Computed values

Compound	Functional	Remark	Result
one Sc atom on free-standing monolayer h-BN with a divacancy	rev-vdW-DF2 on r2SCAN+rVV10 geometries	not checked against measurements; leaving the opening costs more	barrier to pass through the sheet from where it lands 0.99 eV
one Mg atom on free-standing monolayer h-BN with a four-atom hole (one B and its three neighbours)	HSE06+rVV10 on r2SCAN+rVV10 geometries	not checked against measurements; assumes that the spin changes freely	barrier to pass through the sheet from where it lands 0.77 eV
one Rh atom on a free-standing octahedral (1T) TiS2 monolayer missing one S atom from the upper face and a nearest S atom from the lower face	RPBE on r2SCAN+rVV10 geometries	not checked against measurements; the empty opening is metastable; a trap on the path costs more to leave; assumes that the spin changes freely	barrier to pass through the sheet from where it lands 0.45 eV
individual Cr atom on a free-standing 1H-MoS2 monolayer in which O occupies one S site of the upper S plane	RPBE on r2SCAN+rVV10 geometries	not checked against measurements; the path crosses beside the opening; assumes that the spin changes freely	barrier to pass through the sheet from where it lands (from above) 2.66 eV; barrier to pass through the sheet from where it lands (from below) 2.62 eV; barrier to pass through the sheet from its deepest site 2.71 eV
single Na atom on freestanding pristine monolayer 1T-HfSe2	r2SCAN+rVV10	not checked against measurements; may not be converged	barrier to pass through the sheet from where it lands 4.58 eV
one Sn atom on free-standing pristine monolayer 1T-PtS2	HSE06+rVV10 on r2SCAN+rVV10 geometries	not checked against measurements; a trap on the path costs more to leave	barrier to pass through the sheet from where it lands 2.56 eV
single Sb atom on freestanding pristine monolayer 1T-SnS2	r2SCAN+rVV10	not checked against measurements	barrier to pass through the sheet from where it lands 3.16 eV; barrier to pass through the sheet from its deepest site 3.27 eV
1H-WS2 monolayer, free-standing, with one top-side S point vacancy and one K atom	HSE06+rVV10 on r2SCAN+rVV10 geometries	not checked against measurements	barrier to pass through the sheet from where it lands (from above) 11.08 eV; barrier to pass through the sheet from where it lands (from below) 10.68 eV
one Ga atom on free-standing pristine monolayer 1T-PtS2	rev-vdW-DF2 on r2SCAN+rVV10 geometries	not checked against measurements; a trap on the path costs more to leave	barrier to pass through the sheet from where it lands 2.76 eV
one Mg atom on free-standing pristine monolayer 1T-PtSe2	RPBE on r2SCAN+rVV10 geometries	not checked against measurements; may not be converged; a trap on the path costs more to leave	barrier to pass through the sheet from where it lands 1.02 eV
one Mo atom on free-standing monolayer 1T-TiS2 with two S vacancies, one in each face and as close as they can be	RPBE on r2SCAN+rVV10 geometries	not checked against measurements; the empty opening is metastable; a trap on the path costs more to leave; assumes that the spin changes freely	barrier to pass through the sheet from where it lands 1.33 eV
single In atom on a pristine 2D GaS sheet, one monolayer thick and freestanding	rev-vdW-DF2 on r2SCAN+rVV10 geometries	not checked against measurements	barrier to pass through the sheet from where it lands 3.30 eV
one Ru atom on a free-standing trigonal-prismatic (1H) WS2 monolayer with two adjacent S top-bottom pairs missing	r2SCAN+rVV10	not checked against measurements; assumes that the spin changes freely; leaving the opening costs more	barrier to pass through the sheet from where it lands 1.93 eV
single Ag atom on freestanding pristine monolayer 1T-SnS2	RPBE on r2SCAN+rVV10 geometries	not checked against measurements	barrier to pass through the sheet from where it lands 2.65 eV
one Cs atom on free-standing pristine monolayer 1H-WSe2	r2SCAN+rVV10	not checked against measurements	barrier to pass through the sheet from where it lands 11.62 eV
one W atom adsorbed on 2% biaxially tensile-strained free-standing pristine graphene	rev-vdW-DF2 on r2SCAN+rVV10 geometries	not checked against measurements; assumes that the spin changes freely	barrier to pass through the sheet from where it lands 4.48 eV